Computed values

| crystal | system | theory | remark | result |
|---|---|---|---|---|
| amorphous gallium zinc oxide with an atomic Ga:Zn ratio of 1:2 | Zn atom (neighbours O at 1.91, 1.95, 1.96 and 2.13 Å; nearest metal Zn at 2.82 Å; 4.65 Å from the defect) at an O vacancy (charge +1; the missing O was bonded to 1 Ga and 2 Zn; nearest metals Ga at 1.6 Å, Zn at 1.9 Å, Zn at 2.1 Å, Ga at 2.9 Å and Zn at 3.4 Å) | LAK on r2SCAN geometries | not checked against measurements; a learned potential made the glass; the isotropic part lacks core polarization; this form is never the stable one in HSE06 | isotropic ⁶⁷Zn hyperfine coupling 9.1 MHz; principal ⁶⁷Zn hyperfine value (smallest in size) 8.4 MHz; principal ⁶⁷Zn hyperfine value (middle in size) 8.8 MHz; principal ⁶⁷Zn hyperfine value (largest in size) 10.1 MHz |
| amorphous oxide with a metal composition of In:Ga:Zn = 1:1:4 | metal with the most spin at an O vacancy (charge +1) | HSE06 on r2SCAN geometries | not checked against measurements; a learned potential made the glass; the isotropic part lacks core polarization; such forms are almost never the stable ones; most sites may ionize in a larger cell | isotropic ⁶⁷Zn hyperfine coupling (mean over 10 sites where that is Zn) 302 MHz; isotropic ⁶⁷Zn hyperfine coupling (lowest of 10 sites where that is Zn) 231 MHz; isotropic ⁶⁷Zn hyperfine coupling (highest of 10 sites where that is Zn) 426 MHz; scatter (1σ) of the isotropic ⁶⁷Zn hyperfine coupling (over 10 sites where that is Zn) 67 MHz |
| amorphous gallium zinc oxide with an atomic Ga:Zn ratio of 2:1 | Zn atom (neighbours O at 1.89, 2.00, 2.00 and 2.11 Å; nearest metal Ga at 3.11 Å; 5.13 Å from the defect) at an O vacancy holding one H (charge 0; as H on metal; the missing O was bonded to 3 Ga; nearest metals Ga at 2.2 Å, Ga at 2.3 Å, Ga at 2.4 Å, Ga at 2.7 Å and Zn at 3.0 Å) | LAK on r2SCAN geometries | not checked against measurements; a learned potential made the glass; the isotropic part lacks core polarization; this form is never the stable one in HSE06 | isotropic ⁶⁷Zn hyperfine coupling 16.4 MHz; principal ⁶⁷Zn hyperfine value (smallest in size) 16.0 MHz; principal ⁶⁷Zn hyperfine value (middle in size) 16.3 MHz; principal ⁶⁷Zn hyperfine value (largest in size) 16.9 MHz |
| amorphous indium zinc oxide with an atomic In:Zn ratio of 1:3 | Zn atom (neighbours O at 1.96, 1.99 and 2.04 Å; nearest metal Zn at 2.79 Å; 5.29 Å from the defect) with the most spin in its sphere at an O vacancy holding one H (charge 0; as H on metal; the missing O was bonded to 4 Zn; nearest metals Zn at 1.9 Å, Zn at 2.1 Å, Zn at 2.1 Å, Zn at 2.7 Å and Zn at 3.3 Å) | LAK on r2SCAN geometries | not checked against measurements; a learned potential made the glass; the structure isn't a minimum in HSE06; it may ionize in a larger cell; the isotropic part lacks core polarization; this form is never the stable one in HSE06 | isotropic ⁶⁷Zn hyperfine coupling 429 MHz; principal ⁶⁷Zn hyperfine value (smallest in size) 418 MHz; principal ⁶⁷Zn hyperfine value (middle in size) 418 MHz; principal ⁶⁷Zn hyperfine value (largest in size) 450 MHz |